Calculations on Pca2₁ ZrO2 with 6.25% Nd on cation sites, compensated by vacancies on 1.56% of O sites ((001) growth plane, -2% biaxial strain, disorder represented by a single quasi-random Zr30Nd2O63 supercell) with PBEsol (remark: not checked against measurements) yield a ⟨ε^S⟩, static relative permittivity of 26.0, an out-of-plane static relative permittivity of the film, strain-clamped of 29.9, a mean high-frequency relative permittivity of 5.47, a static dielectric constant for E ∥ a (long axis), clamped cell of 21.5, a static dielectric tensor component ε22 at constant strain of 26.5 and a static dielectric constant along the polar c axis at fixed strain of 29.9. Calculations on HfO2:La (monoclinic P21/c, La = 12.5% of cations, compensating V_O = 3.12% of O sites, adjacent cation planes ⊥ polar-phase b filled sequentially with La) (Hf28La4O62 periodic cell, no epitaxial constraint, relaxed lattice) with PBEsol yield a ⟨ε^S⟩, static relative permittivity of 20.3, a smallest principal value of εr^S (static) of 17.7, an intermediate principal component of the static permittivity tensor (clamped) of 20.8 and a maximum principal static dielectric constant, strain-clamped of 22.4. Calculations on (Be, W) co-doped rutile TiO2 with 1 Be and 1 W on Ti sites in 16 formula units (minimum-energy configuration among those tried, relaxed to σ = 0, SG P1, ideal rutile axes a ≤ b, one domain, 0 K, constant strain) with LDA (remark: the same calculation in r2SCAN+rVV10 missed its lab check; the rutile cell is partly reconstructed; the rutile cell can't hold a distortion that may lower it; the cell is polar, so this may be a frozen ferroelectric's response; undoped rutile TiO2 comes out much too soft) yield an orientationally averaged static dielectric constant of 111, a static dielectric tensor component εaa of 86.1, a static dielectric constant along b of 102 and a static k value in the c direction of 143. With LDA, we obtain for P42/nmc tetragonal Hf0.75Zr0.25O2, Gd on 6.25% of cation sites, compensating O vacancies on 1.56% of O sites (fully relaxed Hf23Zr7Gd2O63 supercell, one special quasi-random structure) (remark: the same calculation in r2SCAN+rVV10 missed its lab check) a ⟨ε^S⟩, static relative permittivity of 40.4, a smallest principal value of εr^S (static) of 25.5, an intermediate principal component of the static permittivity tensor (clamped) of 41.8 and a maximum principal static dielectric constant, strain-clamped of 53.9. With LDA, we obtain for monoclinic (P21/c) HfO2 with La on 3.12% of the cation sites and H on 1.56% of the anion sites (stress-free, one quasi-random Hf31LaO63H cell) a ⟨ε^S⟩, static relative permittivity of 17.8, a smallest principal value of εr^S (static) of 14.6, an intermediate principal component of the static permittivity tensor (clamped) of 18.4 and a maximum principal static dielectric constant, strain-clamped of 20.2. Calculations on monoclinic ZrO2 (P21/c) with Sr on 3.12% of its metal sites, 1.56% of its O sites vacant as charge compensation and an extra 3.12% vacant without it (fully relaxed Zr31SrO61 supercell, one special quasi-random structure) with HSE06 (remark: not checked against measurements) yield a ⟨ε^S⟩, static relative permittivity of 19.6, a mean high-frequency relative permittivity of 4.87, a smallest principal value of εr^S (static) of 16.5, an intermediate principal component of the static permittivity tensor (clamped) of 20.3 and a maximum principal static dielectric constant, strain-clamped of 21.9. Calculations on HfO2:(Sc,Mo) in the polar Pca2₁ phase, on 12.5% and 6.25% of cation sites respectively (fully relaxed Hf26Sc4Mo2O64 supercell, one special quasi-random structure) with r2SCAN yield a ⟨ε^S⟩, static relative permittivity of 23.5, a static dielectric constant for E ∥ a (long axis), clamped cell of 19.5, a static dielectric tensor component ε22 at constant strain of 25.9 and a static dielectric constant along the polar c axis at fixed strain of 25.2. Calculations on rock-salt MgO with 2 Nb for Mg and 6 Li for Mg in 16 formula units (lowest arrangement found, stress-free, space group Fmmm, pseudocubic axes a ≤ b ≤ c, single domain at 0 K and fixed strain) with PBEsol (remark: the same calculation in r2SCAN+rVV10 missed its lab check; r2SCAN+rVV10 misses the rise in permittivity seen in real (Be,Mg)O films) yield an orientationally averaged static dielectric constant of 15.8, a static dielectric tensor component εaa of 14.7, a static dielectric constant along b of 16.3 and a static k value in the c direction of 16.3.